Simulation summary

| Formula | Space group | Case | Functional | Remark | Result |
|---|---|---|---|---|---|
| Ti5Ge3 | P63/mcm | Ta substituting for Ge, 1 in 12 | hybrid DFT (HSE06) | - | density of states within about 0.4 eV of the Fermi level 0.490 states/eV per atom |
| TaTe2Br2(110) slab | C2/m | 11.1 Å film | DFT (PBEsol) | - | surface energy 0.06 J/m2 |
| Hf3Co4Ge2Si2 | Immm | neutral Ge-on-Co antisite, 33-atom cell, from the pure elements | r²SCAN+rVV10 | - | formation energy 1.18 eV |
| Ga6PAs5 | R3 | neutral P-on-As antisite (site 1 of 3), 24-atom cell | evGW@r²SCAN | - | computed widest gap near the Fermi level 1.750 eV; computed gap between filled and empty levels 1.750 eV |
| La3PtCu(010) slab | C2/m | 8.1 Å film | r²SCAN+D3(BJ)-ATM | - | density of states within about 0.2 eV of the Fermi level 0.942 states/eV per atom |
| InGa2As2Sb | Imm2 | - | MACE-MPA-0 (machine-learned potential) | - | lowest optical phonon at the zone centre (negative if imaginary) 51.64 cm⁻¹ |
| W4Mn3Cr5Ge2Si2 | Fmm2 | - | MACE-MPA-0 (machine-learned potential) | - | volume 13.0 Å³/atom |
| SrMgSn | Pnma | (001) surface, 13.1 Å film | PBEsol+D3(BJ) | - | ionization potential 1.72 eV |
| TiTa6W5 | Immm | neutral Ta-site vacancy (VTa) (next to 1 Ti and 7 W), 24-atom cell | r²SCAN+SOC | - | density of states within about 0.4 eV of the Fermi level 0.913 states/eV per atom |
| delta-Pd2Al3 | P-3m1 | (10-10) surface, 7.3 Å film | hybrid DFT (HSE06) | doubtful: it includes the strain energy of another functional's geometry | surface energy 1.87 J/m2 |
| Sr4MgIn3 | R-3m | - | r²SCAN+SOC | doubtful: it includes the strain energy of another functional's geometry | formation energy -0.44 eV/atom |
| BaSrCa2Bi2S | Fmm2 | - | DFT (PBEsol) | - | electron effective mass 0.19 m_e |